Measurements on FeTa2O6 (P42/mnm) find a density of 8.17 g/cm³ (tapiolite (trirutile), calculated from X-ray cell). According to DFT-PBE, tapiolite iron(II) tantalate has a ρ_calc of 8.02 g/cm³, an energy above the lowest-energy combination of other phases of 32 meV per atom and a cohesive energy per atom of 6.86 eV per atom.